Simulation summary

compound  space group  functional  cell volume per atom [A^3/atom]
BiSbSe2Te  C2/m, No. 12  PBE+D3(BJ)  29.0
SrCa3As2H2  Fmmm  MACE-MPA-0 (machine-learned potential)  23.0
Sn2Mo2S5Se3  Cm, No. 8  r2SCAN+rVV10  22.8
AlGaN2  P3m1, No. 156  MACE-MPA-0+D3(BJ) (machine-learned potential)  11.0
Cu3CdMg2O6  Cm, No. 8  MACE-MPA-0 (machine-learned potential)  12.6
BaCaSi4  C2221  PET-MAD-S 1.6 (machine-learned potential)  23.3
TiWSi4  F222  DFT (PBE)  13.9
Co4AgCuNa2O8  P-1, No. 2  DFT (r2SCAN)  9.5
InAlZnO4  R3m  SevenNet-l3i5 (machine-learned potential)  11.6
GaInSb2  P3m1, No. 156  PBE+D3(BJ)  32.4
Zn2Ga2InAlO8  C2/m, No. 12  DFT (PBEsol)  10.7
Ga2YLaO6  R32, No. 155  DFT-LDA  11.1